Simulation summary

When AlN [No. 160] (-1.6% uniaxial strain along [0001]) is calculated with r2SCAN meta-GGA, the energy difference ΔE with respect to the unstrained lattice is 3.626 meV/atom and the stress along the uniaxial loading direction (positive for tension) is -6.686 GPa. We ran r2SCANh on Ba2Nb2O7 [No. 12] (at 8 GPa) and found that its calculated bandgap energy is 4.52 eV. When NbAsS [No. 71] is calculated with PET-MAD-S 1.6 (machine-learned potential), the ΔE_f is -0.88 eV per atom. We ran GGA-PBEsol on FrAgCu2Se2 [C2/m] (+1% biaxial strain in the (010) plane) and found that its minimum optical phonon frequency ω_min at the Γ point (imaginary modes negative) is 40.36 cm-1, its direction-averaged optical dielectric constant is 5.448 and its zero-frequency electronic refractive index (directional average) is 2.334. We ran DFT-LDA on Zr4Sc2C3 [C2/m] and found that its D(E) averaged from about 0.2 eV below to about 0.2 eV above E_F is 0.730 states/eV per atom. We ran r2SCAN meta-GGA on InGaAl2P4 [No. 111] and found that its minimum optical phonon frequency ω_min at the Γ point (imaginary modes negative) is 91.53 cm-1. We ran vdW-DF-cx on VWS4 [No. 38] (on the lattice of NbWS4) and found that its magnetization M is 0.10 μB/atom. We ran GGA-PBEsol on LiScSe2 [No. 164] and found that its minimum optical phonon frequency ω_min at the Γ point (imaginary modes negative) is 130.2 cm-1, its direction-averaged optical dielectric constant is 9.017 and its zero-frequency electronic refractive index (directional average) is 3.003. When LiSeAsS [No. 6] is calculated with RPA@r2SCAN (remark: doubtful: it includes the strain energy of another functional's geometry), the ΔE_f is -0.72 eV per atom. When TaPd6In [No. 123] is calculated with GGA-PBEsol, the minimum optical phonon frequency ω_min at the Γ point (imaginary modes negative) is 94.91 cm-1, the ρ_ph(300 K) in the ab plane is 12.74 μΩ-cm, the c-axis electron-phonon resistivity at 300 K is 13.05 μΩ-cm, the electron-phonon coupling constant λ is 0.060 and the mean free path l_e of conduction electrons at 300 K is 42.60 nm. When ZrTi2SSe5 [No. 156] is calculated with DFT-LDA, the D(E) averaged from about 0.2 eV below to about 0.2 eV above E_F is 0.259 states/eV per atom. We ran r2SCAN meta-GGA on Ti2S [No. 164] (on the lattice of Zr2S) (remark: doubtful) and found that its resistivity ρ at 300 K is 86.5 μΩ-cm. As measured, unstrained Ti2S (Pnnm) has a resistivity of 300 μΩ cm (293 K).